With r²SCAN+rVV10, we obtain for the etch step *MoOCl + *Cl → MoOCl2(g) (the Mo is an adatom, and takes Cl from the terrace) on Mo(110) + 5.4 Cl nm⁻² (terrace) (simulation cell with a 1.12 nm² cross-section parallel to the surface) a Bader atomic charge of the reacting chlorine atom in the transition-state structure of -0.63 e.
Calculations on the reaction WOCl4 → WOCl3* + Cl* at a full inhibitor layer of butanethiol (bound by BuSH → C4H9* + S* + ½ H2; 2.7 per nm²) on W(110) (clean surface) (cell footprint 1.48 nm²) with r²SCAN+rVV10 (remark: an unconfirmed saddle; the inhibitors move aside, over an unknown barrier) yield a QTAIM charge of the reacting Cl atom at the transition state of -0.58 e.